Mg3ZnO4 [Pm-3m] / DFT-r2SCAN / highest zone-centre vibration of the computed cell 535.1 cm⁻¹ / energy of mixing from ZnO and MgO in the Fm-3m structure -3.331 meV/atom